Compound	Case	Method	Remark	Result
amorphous HfO$_{2}$ surface with an OH density of 6.7 nm⁻²	reaction O-H* + ZnEt2 → O-ZnEt* + C2H6 (ZnEt2 = diethylzinc) at a full inhibitor layer of aniline (bound by aniline + OH* → C6H6N* + H2O; 4.2 per nm²), less one molecule per cell,, at a gas pressure of 10 Pa, in a 1.19 nm² simulation cell	transition-state theory on rev-vdW-DF2//r2SCAN+rVV10	not checked against measurements; one patch of a glass that a learned potential made; with estimated vibrations	Arrhenius E$_{a}$ of the reaction from the adsorbed state at 250 °C 0.58 eV; log10 of the forward rate constant from the adsorbed state (s⁻¹) at 250 °C 6.1; log10 of the reverse rate constant in s⁻¹ at 250 °C -1.3; log10 of the probability of reaction per gas-surface collision at 250 °C -6.5
Ru(0001) (clean surface)	reaction HfCl4 → HfCl3* + Cl* at a full inhibitor layer of acetone (bound by acetone → C3H5O* + ½ H2; 4.4 per nm²), at a gas pressure of 10 Pa, in a 1.57 nm² simulation cell	transition-state theory on rev-vdW-DF2//r2SCAN+rVV10	not checked against measurements; from a constrained structure, not a true saddle; the inhibitors move aside, over an unknown barrier; the top may be a constrained point on the way into the layer; with estimated vibrations	Arrhenius E$_{a}$ of the reaction from the adsorbed state at 250 °C 0.18 eV; log10 of the forward rate constant from the adsorbed state (s⁻¹) at 250 °C 11.4; log10 of the reverse rate constant in s⁻¹ at 250 °C 6.4; log10 of the forward rate per site in s⁻¹ at 250 °C, ignoring the reverse reaction 2.6
amorphous WO3 with 4.1 OH per nm² (a model of tungsten's native oxide), carrying the product of O-H* + Ru(acac)2(CO)2 → O-Ru(acac)(CO)2* + Hacac	reaction Ru(acac)(CO)2* + H2 → RuH(CO)2* + Hacac, 1.46 nm² cell, gas at 10 Pa	transition-state theory on HSE06-D3(BJ)//r2SCAN+rVV10	not checked against measurements; a lower path may exist; one patch of a glass that a learned potential made; the precursor's own reaction is doubtful	Arrhenius E$_{a}$ of the reaction from the adsorbed state at 250 °C 1.35 eV; log10 of the forward rate constant from the adsorbed state (s⁻¹) at 250 °C -2.3; log10 of the reverse rate constant in s⁻¹ at 250 °C 0.6; log10 of the probability of reaction per gas-surface collision at 250 °C -14.8
Si(100)-(2×1), with one H on each dimer atom, carrying the product of Mo(cht)(CO)3 → Mo(cht)(CO)2* + CO	reaction Mo(cht)(CO)2* + H2 → MoH(CO)2(cht·H)* (and then MoC9H10O2 leaves to the gas), at a gas pressure of 10 Pa, in a 1.18 nm² simulation cell	transition-state theory on optB88-vdW//r2SCAN+rVV10	not checked against measurements; with estimated vibrations	Arrhenius E$_{a}$ of the reaction from the adsorbed state at 250 °C 1.09 eV; log10 of the forward rate constant from the adsorbed state (s⁻¹) at 250 °C 0.5; log10 of the reverse rate constant in s⁻¹ at 250 °C 9.7; log10 of the first-order rate constant for desorption of the gaseous product in s⁻¹ at 250 °C 12.7; log10 of the probability of reaction per gas-surface collision at 250 °C -11.8
dehydrated surface of amorphous SiO$_{2}$ bearing strained, exposed Si centers and 1.4 free OH groups per square nanometer	reaction Ru(EtCp)2 → RuC14H17* + H* (Ru(EtCp)2 = bis(ethylcyclopentadienyl)ruthenium) at a full inhibitor layer of aniline (bound by aniline → C6H6N* + H*; 1.4 per nm²), at a gas pressure of 10 Pa, in a 1.45 nm² simulation cell	transition-state theory on r2SCAN+rVV10	not checked against measurements; one patch of a glass that a learned potential made; the slab has a lower form; with estimated vibrations	Arrhenius E$_{a}$ of the reaction from the adsorbed state at 250 °C 2.39 eV; log10(ν / s⁻¹) of the reaction out of the adsorbed state at 250 °C 11.1; log10 of the forward rate constant from the adsorbed state (s⁻¹) at 250 °C -12.0; log10 of the reverse rate constant in s⁻¹ at 250 °C 3.0; log10 of the forward rate per site in s⁻¹ at 250 °C, ignoring the reverse reaction -17.9
amorphous Al$_{2}$O$_{3}$ surface with an OH density of 7.2 nm⁻²	reaction O-H* + ZnEt2 → O-ZnEt* + C2H6 (ZnEt2 = diethylzinc) at a full inhibitor layer of (dimethylamino)trimethylsilane (bound by SiMe3(NMe2) + H* → SiC3H9* + C2H7N; 2.7 per nm²), less one molecule per cell,, at a gas pressure of 10 Pa, in a 1.11 nm² simulation cell	transition-state theory on ωB97M-V//r2SCAN+rVV10	not checked against measurements; one patch of a glass that a learned potential made; the slab has a lower form; with estimated vibrations	Arrhenius E$_{a}$ of the reaction from the adsorbed state at 250 °C 0.59 eV; log10 of the forward rate constant from the adsorbed state (s⁻¹) at 250 °C 7.5; log10 of the reverse rate constant in s⁻¹ at 250 °C -6.3; Arrhenius activation energy for desorption of the gaseous product at 250 °C 0.35 eV; log10 of the first-order rate constant for desorption of the gaseous product in s⁻¹ at 250 °C 11.6; log10 of the probability of reaction per gas-surface collision at 250 °C 0.0
bare TiN(100)	reaction [C2H3O2]* + Mo(CO)6 → [C2H3O2]Mo(CO)5* + CO at a full inhibitor layer of acetic acid (bound by AcOH → C2H3O2* + ½ H2; 5.6 per nm²), 1.78 nm² cell, gas at 10 Pa	transition-state theory on optB88-vdW//r2SCAN+rVV10	not checked against measurements; other bonds change too; with estimated vibrations	Arrhenius E$_{a}$ of the reaction from the adsorbed state at 250 °C 2.27 eV; log10 of the forward rate constant from the adsorbed state (s⁻¹) at 250 °C -11.2; log10 of the reverse rate constant in s⁻¹ at 250 °C 6.0; log10 of the probability of reaction per gas-surface collision at 250 °C -22.8
bare W(110)	reaction ZrCp(NMe2)3 → C11H22N3Zr* + H* (by C-H scission; ZrCp(NMe2)3 = (cyclopentadienyl)tris(dimethylamido)zirconium) at a full inhibitor layer of (dimethylamino)trimethylsilane (bound by SiMe3(NMe2) → SiC5H14N* + ½ H2; 2.0 per nm²), less one molecule per cell,, 1.48 nm² cell, gas at 10 Pa	transition-state theory on r2SCAN+rVV10	not checked against measurements; an unconfirmed saddle; with estimated vibrations	Arrhenius E$_{a}$ of the reaction from the adsorbed state at 250 °C 0.29 eV; log10(ν / s⁻¹) of the reaction out of the adsorbed state at 250 °C 13.1; log10 of the forward rate constant from the adsorbed state (s⁻¹) at 250 °C 10.3; log10 of the reverse rate constant in s⁻¹ at 250 °C 5.5; log10 of the probability of reaction per gas-surface collision at 250 °C 0.0
Pt(111) (clean surface)	reaction Ru(tmm)(CO)3 → Ru(tmm)(CO)2* + CO* (Ru(tmm)(CO)3 = tricarbonyl(trimethylenemethane)ruthenium) at a full inhibitor layer of aniline (bound by aniline → aniline*; 1.8 per nm²), at a gas pressure of 10 Pa, in a 1.67 nm² simulation cell	transition-state theory on rev-vdW-DF2//r2SCAN+rVV10	not checked against measurements; from a constrained structure, not a true saddle; the inhibitors move aside, over an unknown barrier; the top may be a constrained point on the way into the layer; with estimated vibrations	Arrhenius E$_{a}$ of the reaction from the adsorbed state at 250 °C 0.64 eV; log10 of the reverse rate constant in s⁻¹ at 250 °C -7.9; log10 of the probability of reaction per gas-surface collision at 250 °C -7.3
Mo(110) (clean surface)	reaction MoF6 → MoF6* (between the inhibitors) at a full inhibitor layer of trimethoxy(propyl)silane (bound by Si(nPr)(OMe)3 → SiC5H13O2* + CH2O* + ½ H2; 2.0 per nm²), at a gas pressure of 10 Pa, in a 1.54 nm² simulation cell	transition-state theory on r2SCAN+rVV10	not checked against measurements; from a constrained structure, not a true saddle; the adsorbed precursor is ionized, so this holds only at about one per cell; the top may be a constrained point on the way into the layer; with estimated vibrations	Arrhenius E$_{a}$ of the reaction from the adsorbed state at 400 °C 0.30 eV; log10(ν / s⁻¹) of the reaction out of the adsorbed state at 400 °C 12.2; log10 of the forward rate constant from the adsorbed state (s⁻¹) at 400 °C 9.9
bare cubic TaN(100), distorted	reaction Ta(NMe2)5 → Ta(NMe2)4* + NMe2* (Ta(NMe2)5 = pentakis(dimethylamido)tantalum) at a full inhibitor layer of aniline (bound by aniline → C6H6N* + ½ H2; 3.9 per nm²), 1.54 nm² cell, gas at 10 Pa	transition-state theory on rev-vdW-DF2//r2SCAN+rVV10	not checked against measurements; a structure isn't fully relaxed; from a constrained structure, not a true saddle; its electronic state is in doubt; the ideal slab's distortion is peculiar to this cell; with estimated vibrations	Arrhenius E$_{a}$ of the reaction from the adsorbed state at 250 °C 6.66 eV; log10 of the forward rate constant from the adsorbed state (s⁻¹) at 250 °C -53.9; log10 of the probability of reaction per gas-surface collision at 250 °C -68.9
a-Si$_{3}$N$_{4}$ slab terminated by NH$_{2}$ (4.3 nm⁻²) and NH (4.3 nm⁻²)	reaction N-H* + Ru(EtCp)2 → N-Ru(EtCp)* + EtCpH (Ru(EtCp)2 = bis(ethylcyclopentadienyl)ruthenium) at a full inhibitor layer of pinacolborane (bound by HBpin + H* → BC6H12O2* + H2; 1.7 per nm²), less one molecule per cell,, at a gas pressure of 10 Pa, in a 1.16 nm² simulation cell	transition-state theory on r2SCAN+rVV10	not checked against measurements; its edge-sharing tetrahedra may be unusually reactive; one patch of a glass that a learned potential made; the slab has a lower form; with estimated vibrations	Arrhenius E$_{a}$ of the reaction from the adsorbed state at 250 °C 2.29 eV; log10(ν / s⁻¹) of the reaction out of the adsorbed state at 250 °C 12.9; log10 of the forward rate constant from the adsorbed state (s⁻¹) at 250 °C -9.2; log10 of the reverse rate constant in s⁻¹ at 250 °C 11.1; Arrhenius activation energy for desorption of the gaseous product at 250 °C 0.98 eV; log10(A$_{des}$ / s⁻¹) for the gaseous product at 250 °C 18.4
amorphous Ta2O5 with 4.7 OH per nm², carrying the product of O-H* + Ru(cymene)(chd) → O-Ru(cymene)(chd·H)*	reaction Ru(cymene)(chd·H)* + H2 → RuH(cymene)* + chd·H2, 1.27 nm² cell, gas at 10 Pa	transition-state theory on HSE06-D3(BJ)//r2SCAN+rVV10	not checked against measurements; a higher saddle may lie on the way; a lower path may exist; one patch of a glass that a learned potential made; other bonds change too; the saddle may be that of another motion; the slab has a lower form	Arrhenius E$_{a}$ of the reaction from the adsorbed state at 250 °C 1.06 eV; log10 of the forward rate constant from the adsorbed state (s⁻¹) at 250 °C 1.6; log10 of the reverse rate constant in s⁻¹ at 250 °C 7.3; log10 of the probability of reaction per gas-surface collision at 250 °C -11.3
amorphous MoO$_{3}$ with 4.1 × 10¹⁴ OH/cm² (model of Mo native oxide)	reaction C4H9S* + H2O → BuSH + OH* at a full inhibitor layer of butanethiol (bound by BuSH + OH* → C4H9S* + H2O; 4.1 per nm²), at a gas pressure of 10 Pa, in a 1.46 nm² simulation cell	transition-state theory on HSE06-D3(BJ)//r2SCAN+rVV10	r2SCAN+rVV10 missed its lab check on layers' densities and losses; an upper limit; from a constrained structure, not a true saddle; one patch of a glass that a learned potential made; with estimated vibrations	Arrhenius E$_{a}$ of the reaction from the adsorbed state at 250 °C 2.16 eV; log10 of the forward rate constant from the adsorbed state (s⁻¹) at 250 °C -6.3; log10 of the probability of reaction per gas-surface collision at 250 °C -15.7
Cu(111) (clean surface)	reaction [C3H3N2]* + Ru(tmm)(CO)3 → [C3H3N2]Ru(tmm)(CO)2* + CO (Ru(tmm)(CO)3 = tricarbonyl(trimethylenemethane)ruthenium) at a full inhibitor layer of imidazole (bound by imidazole → C3H3N2* + ½ H2; 6.1 per nm²), at a gas pressure of 10 Pa, in a 1.48 nm² simulation cell	transition-state theory on optB88-vdW//r2SCAN+rVV10	not checked against measurements; from a constrained structure, not a true saddle; with estimated vibrations	Arrhenius E$_{a}$ of the reaction from the adsorbed state at 250 °C 2.87 eV; log10 of the forward rate constant from the adsorbed state (s⁻¹) at 250 °C -15.1; log10 of the probability of reaction per gas-surface collision at 250 °C -28.3
hydroxylated rutile SnO$_{2}$(110) (4.7 terminal and 4.7 bridging OH per nm²)	reaction O-H* + MoO2Cl2 → O-MoO2Cl* + HCl, at a gas pressure of 10 Pa, in a 1.29 nm² simulation cell	transition-state theory on optB88-vdW//r2SCAN+rVV10	r2SCAN+rVV10 missed its lab check on sticking probabilities; sensitive to the slab's thickness	Arrhenius E$_{a}$ of the reaction from the adsorbed state at 250 °C 0.61 eV; log10 of the forward rate constant from the adsorbed state (s⁻¹) at 250 °C 7.5; log10 of the reverse rate constant in s⁻¹ at 250 °C 9.6; log10 of the probability of reaction per gas-surface collision at 250 °C -2.7